DFT results

## AlCoMgLa2 [P4/mmm]
r2SCAN meta-GGA results
absorption cross section per unit volume of a small sphere in water from 400 to 700 nm: 22 μm²/μm³
absorption cross section per unit volume of a small sphere in water from 700 to 1350 nm: 5.1 μm²/μm³

## Y3P2Te [P-3m1]
r2SCAN meta-GGA results
absorption cross section per unit volume of a small sphere in water from 400 to 700 nm: 8.4 μm²/μm³
absorption cross section per unit volume of a small sphere in water from 700 to 1350 nm: 13 μm²/μm³

## Ti3AgSe6 [R-3]
r2SCAN meta-GGA results
absorption cross section per unit volume of a small sphere in water from 400 to 700 nm: 13 μm²/μm³
absorption cross section per unit volume of a small sphere in water from 700 to 1350 nm: 6.7 μm²/μm³

## RhTiHf [P4/nmm]
r2SCAN meta-GGA results
absorption cross section per unit volume of a small sphere in water from 400 to 700 nm: 14 μm²/μm³
absorption cross section per unit volume of a small sphere in water from 700 to 1350 nm: 4.4 μm²/μm³